Simulation summary

[r2SCAN] delafossite LuAgO₂: ε_elec from r2SCAN = 4.79
[r2SCAN] MgBeO₂ [Pna2₁]: ε_elec from r2SCAN = 2.89
[r2SCAN] cubic ZnIn2S4 [Fd-3m]: ε_elec from r2SCAN = 6.52 [experiment: ZnIn2S4 (layered): electronic permittivity = 6 (in the basal plane, 300 K, infrared)]
[r2SCAN] LiBeAs [P4/nmm]: ε_elec from r2SCAN = 8.10
[r2SCAN] Lu2MgTiO6 [P21/c]: ε_elec from r2SCAN = 4.52
[r2SCAN] Na₃As (trisodium arsenide) [P6₃/mmc]: ε_elec from r2SCAN = 7.15
[r2SCAN] TlBaLuF₆ [P6̄]: ε_elec from r2SCAN = 2.93
[r2SCAN] Ag₂BrCl₃ [R3̄m]: ε_elec from r2SCAN = 4.87
[r2SCAN] BeP₂O₆ (beryllium polyphosphate) [I4̄2m]: ε_elec from r2SCAN = 2.04
[r2SCAN] MgZnPo2 [P-4m2]: ε_elec from r2SCAN = 8.38
[r2SCAN] monoclinic potassium chlorate(V): ε_elec from r2SCAN = 2.24
[r2SCAN] In₂Se₂S [R3̄m]: ε_elec from r2SCAN = 8.87
[r2SCAN] V₂O₅ (divanadium pentoxide) [C2/m]: ε_elec from r2SCAN = 4.81 [experiment: V2O5 (Pmmn): electronic permittivity = 4]
[r2SCAN] CaSiO₂(OH)₂ [Cc]: ε_elec from r2SCAN = 2.78
[r2SCAN] ZnAl₂Se₄ (zinc aluminum selenide) [Amm2]: ε_elec from r2SCAN = 5.75
[r2SCAN] Y4Hf3O12 [P-1]: ε_elec from r2SCAN = 4.08
[r2SCAN] Na2(ClO4)F [Ima2]: ε_elec from r2SCAN = 2.01
[r2SCAN] Ca4Al5B11O28 [P2]: ε_elec from r2SCAN = 2.98
[r2SCAN] Li₅CuTe₃ [P3m1]: ε_elec from r2SCAN = 5.64
[r2SCAN] AcSCl [Pnma]: ε_elec from r2SCAN = 4.60
[r2SCAN] cubic spinel zinc aluminum sulfide: ε_elec from r2SCAN = 5.81
[r2SCAN] BaB₂O₄ (barium metaborate) [R3̄c]: ε_elec from r2SCAN = 2.62
[r2SCAN] beta-lithium beryllium silicate: ε_elec from r2SCAN = 2.67
[r2SCAN] SrPbLuTaO6 [R3]: ε_elec from r2SCAN = 4.79
[r2SCAN] La₂ICl₂ [C2/m]: ε_elec from r2SCAN = 9.76
[r2SCAN] TlSrHfTaO₆ [F4̄3m]: ε_elec from r2SCAN = 5.13
[r2SCAN] Tl₃VO₄ (thallium(I) orthovanadate) [Imm2]: ε_elec from r2SCAN = 5.20
[r2SCAN] cubic caesium tin bromide [Pm3̄m]: ε_elec from r2SCAN = 6.82
[r2SCAN] BeSiO3 [C2221]: ε_elec from r2SCAN = 2.77
[r2SCAN] Be2AlSi2O7F [P312]: ε_elec from r2SCAN = 2.67
[r2SCAN] Pb₂CdF₆ [Immm]: ε_elec from r2SCAN = 3.05
[r2SCAN] Cs₂BeF₄ (caesium tetrafluoroberyllate) [Pnma]: ε_elec from r2SCAN = 2.18